First-principles data

As measured, Ni0.75Au0.25 (alloy, Fm-3m) has a saturation moment per atom of 0.32 μB (quenched solid solution, from saturation magnetisation extrapolated to 0 K). PBEsol+SOC predicts that Ni3Au in P63/mmc has a magnetic moment per atom of 0.4 Bohr magnetons per atom.
DFT-r2SCAN predicts that Sc₃Au₂Zn₄ in C2/m, #12 has an electronic DOS in a window of about ±0.2 eV centered on the Fermi energy of 0.490 states/eV per atom.
r2SCAN+D3(BJ) predicts that C₁₂H₆Se₆ in C2/c, #15 (external pressure of 8 GPa) has a lowest Γ-point phonon frequency excluding acoustic modes (imaginary reported as negative) of 57.68 cm^-1.
WC predicts that Mg₆GeO₈ in Fm-3m, #225 has a calculated minimum direct band gap of 4.415 eV.
DFT-PBEsol gives La₄Ag₃Au in P4/mmm, #123 (external pressure of 1 GPa) a calculated band gap E_g of 0.0 eV.
DFT-HSE06 gives thallium hexafluoroantimonate (TlSbF₆) in R-3m, #166 (C2/m starting geometry) a bulk modulus of 15 GPa.
DFT-PBEsol predicts that VCo₄Ga₃ in I4/mmm, #139 has a magnetic moment per atom of 0.3 Bohr magnetons per atom.
PET-OMat-S (machine-learned potential) predicts that WFe₂Zn in P4/mmm, #123 (remark: doubtful: it relaxed to a cell whose proportions differ from the given one's by over 8%) has a lowest Γ-point phonon frequency excluding acoustic modes (imaginary reported as negative) of 94.56 cm^-1.